compound  case  method  remark  r(P···O), attacked P to double-bond O [Å]  internuclear distance r between the target phosphorus and the molecule's hydrogen atom that attacks it [Å]  distance between the attacking H of the molecule and the transferred H [Å]  distance between the O of the double bond and the transferred H [Å]
phosphosilicate glass (PSG) with P:Si = 1:8 (Si32P4O74 model)  reaction P=O + H2 → P(H)-OH of one molecule with one P=O bond, at one 1.45 Å bond picked for a low product, with the attacked P bonded to 4 O, and the double bond's O to 1 P, in the product  r2SCAN+rVV10  the glass is a bond-switching model  1.58  1.39  3.33  0.99